Simulation summary

* 3C-silicon carbide (space group F4̄3m), Mg_Si, total magnetization (μB): 1 for q = -1, 0 for q = -2: r2SCAN (remark: from an extrapolated curve; such barriers missed their lab check, and real ones can be far lower) ΔEb for e⁻ capture (Marcus), initial charge state -1 0.13 eV, classical hole capture barrier at charge -2 from the configuration coordinate diagram 0.33 eV, non-radiative hole-capture barrier by Marcus theory, starting from charge state -2 0.28 eV
* m-hafnia, Hᵢ-V_Hf pair, total magnetic moment 0 μB for q = +1 and 1 μB for q = 0, metastable configuration at q = 0: DD-r²SCAN (remark: a lower electronic state was found; the carrier changes its orbital on the way; one vibration describes it poorly; such barriers missed their lab check, and real ones can be far lower) ΔEb for e⁻ capture (Marcus), initial charge state +1 0.13 eV
* 2H-aluminum nitride, V_N-Ca_Al pair, total magnetization (μB): 0 for q = 0, 1 for q = -1: r2SCAN (remark: the carrier changes its orbital on the way; such barriers missed their lab check, and real ones can be far lower) ΔEb for e⁻ capture (Marcus), initial charge state 0 0.00 eV
* cubic carbon (space group Fd3̄m), Co_C, total magnetization (μB): 1 for q = 0, 2 for q = -1: r2SCAN (remark: the carrier changes its orbital on the way; such barriers missed their lab check, and real ones can be far lower) ΔEb for e⁻ capture (Marcus), initial charge state 0 1.77 eV